First-principles data

With LDA, we obtain for neutral V_Sr in Sr₂Pt₆BP (space group R-3m, rhombohedral) (30-atom supercell, referenced to the pure elements) (remark: doubtful: it includes the strain energy of another functional's geometry) a formation energy of 5.10 eV.
With r2SCAN+SOC, we obtain for Zr_Sc in Sc₂PdAu (space group P4/mmm, tetragonal) (1 out of 16) (remark: doubtful: it includes the strain energy of another functional's geometry) a substitution energy of 0.76 eV.
Calculations on Lu substituting for Sr in scheelite SrWO4 (space group I41/a) (10% Lu) with r2SCAN+rVV10 (remark: doubtful: differences from other cells or methods may come from unequal k-meshes, smearings or other settings) yield a largest spin moment on one atom of 0.086 μB.
With HISS, we obtain for the (110) face of MgRhSb (space group F-43m, cubic) (slab thickness = 8.7 Å) a density of states within about 0.2 eV of the Fermi level of 0.404 states/eV per atom.
With r²SCAN, we obtain for a neutral N vacancy in Hf3SnN2 (space group P63/mmc) (36-atom cell) a mean outward shift of the defect site's first shell of neighbours of 0.025 Å and a largest shift of a host atom of 0.046 Å.
With LDA, we obtain for the (010) face of ordered CdS₀.₂₅Se₀.₇₅ (space group C2/m, monoclinic) (slab thickness = 5.9 Å) (remark: doubtful: it includes the strain energy of another functional's geometry) a surface energy of 0.89 J/m².
With r2SCAN+D3(BJ)+SOC, we obtain for Ca_Au in L12 AuCu₃ (space group Pm-3m, cubic) (1 out of 8) a density of states within about 0.4 eV of the Fermi level of 0.290 states/eV per atom.
Calculations on neutral V_Te (site 2 of 6) in ordered Cd₀.₅Hg₀.₅Te (space group P3m1, trigonal) (calculated in a cell of 36 atoms) with HSE06 yield a computed widest gap near the Fermi level of 0.680 eV and a computed gap between filled and empty levels of 0.680 eV.
With r2SCAN+rVV10+SOC, we obtain for the (100) face of CsGaH₄ (space group Pnma, orthorhombic) (slab thickness = 9.9 Å) (remark: doubtful: it includes the strain energy of another functional's geometry) a surface energy of 0.21 J/m².
With mBEEF, we obtain for Al₄CO₄ (space group Cmc2₁, orthorhombic) a computed widest gap near the Fermi level of 4.729 eV and a computed gap between filled and empty levels of 4.729 eV.
With HSE06, we obtain for the (010) face of CoPTe (space group P2₁/c, monoclinic) (slab thickness = 5.8 Å) an ionization potential of 5.25 eV.
Measurements on bulk Au3Cu (ordered L1_2, Pm-3m) find a band gap of 0 eV (metallic, no gap). Calculations on the (100) surface of Au3Cu (space group I4/mmm) (9.9 Å film) with r²SCAN yield a computed band gap of 0.00 eV.
With LDA, we obtain for neutral V_Cs (site 1 of 2) in Cs₂SeS₂ (space group Cmc2₁, orthorhombic) (calculated in a cell of 40 atoms) a net spin moment of the cell of 0.948 μB and a largest spin moment on one atom of 0.137 μB.
Calculations on Sn_Ga in GaPSe₄ (space group P-42c, tetragonal) (1 out of 4) with evGW@r2SCAN (remark: doubtful) yield a computed widest gap near the Fermi level of 1.065 eV.
Calculations on a freestanding sheet of TeSe₂ (space group R-3m, rhombohedral) (1 monolayer) with PET-OMat-S+D3(BJ) (machine-learned potential) yield a cleavage energy of 0.34 J/m².
With r²SCAN, we obtain for the (100) surface of Pt7ZnSi2 (space group I4/mmm) (7.9 Å film) a work function of 5.13 eV.
Calculations on In₃Al₂N₂P₃ (space group Imm2, orthorhombic) with CHGNet 0.3.0 (machine-learned potential) (remark: doubtful: it relaxed to a cell whose proportions differ from the given one's by over 8%) yield a volume of 19.3 Å³ per atom.
Calculations on a freestanding sheet of V₂MnBr₆ (space group C2/m, monoclinic) (2 monolayers) with r2SCAN+rVV10 (remark: not the ground state) yield a cleavage energy of 0.23 J/m².
Calculations on ScAgTe₂ (space group P2/m, monoclinic) with PBEsol yield a volume of 27.7 Å³ per atom.
With r²SCAN, we obtain for Zn_Fe (site 2 of 2) in Fe₄Pt₅Ni (space group P4/mmm, tetragonal) (with 12.5% zinc) a density of states within about 0.4 eV of the Fermi level of 0.706 states/eV per atom, a spin polarisation near the Fermi level of -58.66 %, a net spin moment of the cell of 27.87 μB and a largest spin moment on one atom of 3.324 μB.
With HSE06, we obtain for the (001) surface of YAgSSe (space group P21) (13.0 Å film) a surface energy of 0.48 J/m².
Calculations on CrMo3C2N2 (space group P3m1) with LDA yield a density of states within about 0.2 eV of the Fermi level of 0.373 states/eV per atom.
Calculations on P_S (3-fold site) in Bi₃S₄ (space group R-3m, rhombohedral) (1 out of 16) with HISS yield a density of states within about 0.4 eV of the Fermi level of 0.262 states/eV per atom.
With mTASK, we obtain for MgSiPAs (space group Cc) a mean electron effective mass of 0.34 electron masses.